First-principles data

Within r2SCAN+rVV10, one CO2 molecule in amorphous SiO<sub>2</sub> (low density) (at the top of the barrier in one periodic cell's bottleneck, closest contact 3.00 Å between C of the gas and O of the glass, opening centred 3.01 Å from the nearest atom of the undisturbed structure) (remark: the glass is a bond-switching model; what the saddle joins is unconfirmed; a lower path may be missing; the top is approximate, as no saddle converged) is found to have a 7th highest harmonic vibrational wavenumber of the guest in the rigid glass of 60 cm-1 and a 8th highest harmonic vibrational wavenumber of the guest in the rigid glass of 40 cm-1. One Ar atom in amorphous SiCN:H dielectric whose H atomic fraction is 39% (represented by Si<sub>36</sub>N<sub>22</sub>C<sub>28</sub>H<sub>54</sub>) (at rest in the lowest-energy site of one cell, centered 2.36 Å from the nearest atom of the pristine glass, shortest contact Ar–H 2.39 Å) was studied in r2SCAN+rVV10 (remark: the glass is a bond-switching model), where its largest harmonic wavenumber of the guest species with the host immobilized equals 100 cm-1, its 2nd highest harmonic vibrational wavenumber of the guest in the rigid glass equals 90 cm-1 and its ω<sub>harm</sub> of the guest (3rd highest mode, fixed host) equals 80 cm-1. One CH4 molecule in amorphous SiO2 with one OH group to six Si (modelled as Si36O75H6) (at one cell's lowest site, centred 3.13 Å from the nearest atom of the undisturbed glass, closest contact H to O 2.43 Å, at rest) was studied in r2SCAN+rVV10 (remark: the glass is a bond-switching model), where its largest harmonic wavenumber of the guest species with the host immobilized equals 3150 cm-1, its 2nd highest harmonic vibrational wavenumber of the guest in the rigid glass equals 3150 cm-1, its ω<sub>harm</sub> of the guest (3rd highest mode, fixed host) equals 3140 cm-1, its 4th highest harmonic vibrational wavenumber of the guest in the rigid glass equals 3020 cm-1, its 5th highest harmonic vibrational wavenumber of the guest in the rigid glass equals 1550 cm-1 and its 6th highest harmonic vibrational wavenumber of the guest in the rigid glass equals 1550 cm-1. One NH3 molecule in H-free a-SiO_xC_y with 9 at.% C (cell composition Si<sub>42</sub>C<sub>10</sub>O<sub>64</sub>) (at the transition state in the bottleneck of one simulation cell, within a ring of 9 Si and 9 O, centered 2.38 Å from the nearest atom of the unperturbed glass, shortest contact H···O 2.22 Å) was studied in r2SCAN+rVV10 (remark: the glass is a bond-switching model; for the intact gas, which may also react with the glass), where its largest harmonic wavenumber of the guest species with the host immobilized equals 3640 cm-1, its 2nd highest harmonic vibrational wavenumber of the guest in the rigid glass equals 3620 cm-1, its ω<sub>harm</sub> of the guest (3rd highest mode, fixed host) equals 3510 cm-1, its 4th highest harmonic vibrational wavenumber of the guest in the rigid glass equals 1650 cm-1, its 5th highest harmonic vibrational wavenumber of the guest in the rigid glass equals 1640 cm-1 and its 6th highest harmonic vibrational wavenumber of the guest in the rigid glass equals 1140 cm-1. Within r2SCAN+rVV10, one H2O molecule in Si<sub>4</sub>O<sub>5</sub>N<sub>2</sub> with an amorphous structure (at rest in the lowest-energy site of one cell, centered 2.36 Å from the nearest atom of the pristine glass, shortest contact H–O 1.34 Å) (remark: a learned potential made the glass; bonds of the glass change; for the intact gas, which may also react with the glass) is found to have a largest harmonic wavenumber of the guest species with the host immobilized of 3250 cm-1, a 2nd highest harmonic vibrational wavenumber of the guest in the rigid glass of 1970 cm-1, an ω<sub>harm</sub> of the guest (3rd highest mode, fixed host) of 1600 cm-1, a 4th highest harmonic vibrational wavenumber of the guest in the rigid glass of 1080 cm-1, a 5th highest harmonic vibrational wavenumber of the guest in the rigid glass of 1030 cm-1 and a 6th highest harmonic vibrational wavenumber of the guest in the rigid glass of 730 cm-1. One NH3 molecule in amorphous SiBCN with 8 at.% H (Si<sub>28</sub>B<sub>24</sub>N<sub>54</sub>C<sub>8</sub>H<sub>10</sub> model) (at one cell's bottleneck, in a ring of 4 Si, 5 B and 9 N atoms, centred 1.65 Å from the nearest atom of the undisturbed glass, closest contact N to H 1.84 Å, at the transition state) was studied in r2SCAN+rVV10 (remark: the glass is a bond-switching model; for the intact gas, which may also react with the glass; a lower path may be missing), where its 7th highest harmonic vibrational wavenumber of the guest in the rigid glass equals 490 cm-1, its 8th highest harmonic vibrational wavenumber of the guest in the rigid glass equals 410 cm-1, its 9th highest harmonic vibrational wavenumber of the guest in the rigid glass equals 320 cm-1, its 10th highest harmonic vibrational wavenumber of the guest in the rigid glass equals 250 cm-1 and its 11th highest harmonic vibrational wavenumber of the guest in the rigid glass equals 180 cm-1. Within r2SCAN+rVV10, one N2 molecule in amorphous Si<sub>44</sub>N<sub>62</sub>H<sub>26</sub> (a model of SiN:H at 20 at.% H concentration) (at rest in the lowest-energy site of one cell, centered 2.1 Å from the nearest atom of the pristine glass, shortest contact N–H 1.99 Å) (remark: the glass is a bond-switching model; for the intact gas, which may also react with the glass) is found to have a largest harmonic wavenumber of the guest species with the host immobilized of 2450 cm-1, a 2nd highest harmonic vibrational wavenumber of the guest in the rigid glass of 270 cm-1, an ω<sub>harm</sub> of the guest (3rd highest mode, fixed host) of 250 cm-1, a 4th highest harmonic vibrational wavenumber of the guest in the rigid glass of 160 cm-1, a 5th highest harmonic vibrational wavenumber of the guest in the rigid glass of 140 cm-1 and a 6th highest harmonic vibrational wavenumber of the guest in the rigid glass of 80 cm-1. Within r2SCAN+rVV10, one CO2 molecule in hybrid organosilica glass (SiCOH) with CH<sub>2</sub> substituted for one in four bridging oxygens (simulation cell Si<sub>32</sub>C<sub>16</sub>O<sub>48</sub>H<sub>32</sub>) (at rest in the lowest-energy site of one cell, centered 2.9 Å from the nearest atom of the pristine glass, shortest contact O–H 2.66 Å) (remark: the glass is a bond-switching model) is found to have a 7th highest harmonic vibrational wavenumber of the guest in the rigid glass of 50 cm-1 and a 8th highest harmonic vibrational wavenumber of the guest in the rigid glass of 50 cm-1.